{"compound": "ordered Mg0.2Cd0.8Se", "space_group": "I-4", "system": "temperature: 300, grain: 20, mass of: Mg, mass: 112.4", "method": "Boltzmann equation in r2SCAN+rVV10, with Mg's mass set to 112.4", "wave-like tunneling fraction of the lattice thermal conductivity at 300 K from the Boltzmann transport equation in r2SCAN with the mass of one element altered [%]": 2.61, "relative weight of four-phonon processes in the scattering of heat-conducting phonons at 300 K after changing the mass of one atomic species (r2SCAN Boltzmann transport) [%]": 35.2, "Λ50 at 300 K (phonon BTE, r2SCAN, mass of one element changed) [nm]": 152.2, "lattice thermal conductivity along the a axis at 300 K from the Boltzmann transport equation in r2SCAN with the atomic mass of one element changed [W m-1 K-1]": 6.21, "κl,b (300 K, BTE, r2SCAN, mass substitution on one element) [W m-1 K-1]": 6.21, "lattice thermal conductivity along the c axis at 300 K (BTE, r2SCAN, one element's mass modified) [W m-1 K-1]": 5.15}
{"compound": "sodium aluminum dioxide (NaAlO2)", "space_group": "Pna2_1", "method": "r2SCAN+rVV10", "formation enthalpy [eV per atom]": -2.84, "experiment": "formation enthalpy = -1137.3 kJ/mol (298 K)"}
{"compound": "calcium chromate(VI) (CaCrO4)", "space_group": "I4_1/amd", "method": "r2SCAN+U", "crystal density [g/cm³]": 3.17, "formation energy with respect to competing phases [meV/atom]": -159, "experiment": "density = 3.142 g/cm³ (chromatite, from unit cell)"}
{"compound": "Rb2ZnSnTe4", "space_group": "I-42m", "method": "r2SCAN+rVV10", "K0 [GPa]": 21}
{"compound": "Fe5Ga3", "space_group": "Cmmm", "system": "(111) face", "method": "DFT-r2SCAN", "electron work function [eV]": 4.34}
{"compound": "cupric chromate (CuCrO4)", "space_group": "P-1", "method": "Boltzmann equation in r2SCAN+U", "coherence fraction κC/κL at 300 K (r2SCAN+U, BTE) [%]": 6.28, "mean relative phonon linewidth at 300 K (BTE, r2SCAN+U) [%]": 2.33}
{"compound": "Hg2GeSiAs4", "space_group": "I-4", "system": "(123) face", "method": "DFT-PBEsol", "γ_surf [J/m2]": 0.56}
{"compound": "sodium tetrachloroindate (NaInCl4)", "space_group": "P2/c", "method": "DFT-HSE06", "calculated smallest direct band-gap energy Eg,dir [eV]": 4.49, "calculated Eg^SOC [eV]": 4.44}
{"compound": "Sr3Au2", "space_group": "R-3", "system": "(10-11) surface", "method": "DFT-r2SCAN", "electron work function [eV]": 2.71}
{"compound": "TiTa3", "space_group": "Fm-3m", "method": "DFT-r2SCAN", "maximum local magnetic moment [μB]": 0.74, "magnetisation μ0M [T]": 0.19, "magnitude of the spin polarisation P at the Fermi energy [%]": 3, "energy gain of the FM state over the most stable alternative spin configuration [meV per magnetic atom]": 30}
{"compound": "CdBeTe2", "space_group": "I-42d", "method": "DFT-HSE06", "calculated band gap [eV]": 2.67}
{"compound": "LaGaTeO6", "space_group": "P312", "method": "DFT-r2SCAN", "remark": "without LO-TO splitting", "ω_max(Γ) [cm^-1]": 719}
{"compound": "alpha-sodium vanadium trioxide", "method": "DFT-r2SCAN", "largest principal value of the r2SCAN BTE lattice thermal conductivity tensor at 300 K [W m-1 K-1]": 2.65}
{"compound": "iron diboride (FeB2)", "space_group": "Pnma", "method": "phonons at Γ and the response to a field (r2SCAN)", "εs (AMSET input)": 51.3, "effective POP energy [meV]": 76}
{"compound": "RhTe6Br3", "space_group": "R-3c", "method": "HSE06+D3", "net magnetic moment μ [μB per atom]": 0.00}
{"compound": "BiNiTe", "space_group": "Pmn2_1", "method": "DFT-PBEsol", "formation enthalpy [eV per atom]": -0.20}